Q: What does r²SCAN give for MnNF (Pmn21, No. 31)?
A: The largest spin moment on one atom is 2.538 μB.

Task: estimate the HSE06 result for C40 vanadium disilicide.
Answer: density of states within about 0.2 eV of the Fermi level 0.316 states/eV per atom